Calculated properties

PBEsol predicts that Fe4W (I4/mmm) has an elastic constant C13 of 212.9 GPa, an elastic constant C33 of 309.7 GPa, an elastic constant C44 of 127.4 GPa, a largest spin moment on one atom of 2.481 μB, a Poisson's ratio (Hill average) of 0.338 and a longitudinal speed of sound in a polycrystal of 5.582 km/s.

PBEsol gives LaZnGa2 (R-3m) an elastic constant C13 of 48.22 GPa, an elastic constant C33 of 103.2 GPa, an elastic constant C44 of 58.93 GPa, a Poisson's ratio (Hill average) of 0.252, a longitudinal speed of sound in a polycrystal of 4.394 km/s and a transverse speed of sound in a polycrystal of 2.529 km/s.

PBEsol gives LuCdAsS (R3m) an elastic constant C13 of 43.11 GPa, an elastic constant C33 of 87.10 GPa, an elastic constant C44 of 7.54 GPa, a Poisson's ratio (Hill average) of 0.404, a longitudinal speed of sound in a polycrystal of 3.357 km/s and a transverse speed of sound in a polycrystal of 1.345 km/s.

r2SCAN gives B3PAsSb (P3m1) an elastic constant C13 of 38.35 GPa, an elastic constant C33 of 336.5 GPa, an elastic constant C44 of 111.0 GPa, a Poisson's ratio (Hill average) of 0.149, a Vickers hardness (empirical estimate) of 18.38 GPa and a longitudinal speed of sound in a polycrystal of 7.698 km/s.

HSE06 gives InGa3P3Sb (P3m1) an elastic constant C13 of 32.37 GPa, an elastic constant C33 of 159.6 GPa, an elastic constant C44 of 34.71 GPa, a Poisson's ratio (Hill average) of 0.251, a Vickers hardness (empirical estimate) of 6.391 GPa and a longitudinal speed of sound in a polycrystal of 5.198 km/s.

LDA gives K2RbCsOI2 (I4mm) an elastic constant C13 of 7.91 GPa, an elastic constant C33 of 36.56 GPa, an elastic constant C44 of 1.61 GPa and a Poisson's ratio (Hill average) of 0.350.

PBEsol predicts that ordered Ga0.125Al0.875Sb (P3m1) has an elastic constant C13 of 26.48 GPa, an elastic constant C33 of 111.0 GPa, an elastic constant C44 of 22.82 GPa, a Poisson's ratio (Hill average) of 0.274, a Vickers hardness (empirical estimate) of 4.314 GPa and a longitudinal speed of sound in a polycrystal of 4.564 km/s.

PBEsol gives Mo2GaC (R3m) an elastic constant C13 of 164.8 GPa, an elastic constant C33 of 357.2 GPa, an elastic constant C44 of 145.2 GPa, a Poisson's ratio (Hill average) of 0.262, a longitudinal speed of sound in a polycrystal of 6.537 km/s and a transverse speed of sound in a polycrystal of 3.712 km/s.

HSE06 gives SrBaS2O6 (R-3) an elastic constant C13 of 41.13 GPa, an elastic constant C33 of 47.33 GPa, an elastic constant C44 of 17.64 GPa, a Poisson's ratio (Hill average) of 0.355, a longitudinal speed of sound in a polycrystal of 4.268 km/s and a transverse speed of sound in a polycrystal of 2.022 km/s.

PBEsol predicts that Cu3RbSSe (P3m1) has an elastic constant C13 of 13.24 GPa, an elastic constant C33 of 18.27 GPa, an elastic constant C44 of 15.37 GPa, a Poisson's ratio (Hill average) of 0.259, a longitudinal speed of sound in a polycrystal of 2.793 km/s and a transverse speed of sound in a polycrystal of 1.592 km/s.

HSE06 predicts that LuFrO2 (P63/mmc) has an elastic constant C13 of 30.45 GPa, an elastic constant C33 of 161.0 GPa, an elastic constant C44 of 21.77 GPa, a Poisson's ratio (Hill average) of 0.281, a longitudinal speed of sound in a polycrystal of 3.922 km/s and a transverse speed of sound in a polycrystal of 2.164 km/s.

rVV10 gives Al2PbBr6 (R3) an elastic constant C13 of 6.12 GPa, an elastic constant C33 of 23.26 GPa, an elastic constant C44 of 4.56 GPa and a Poisson's ratio (Hill average) of 0.301.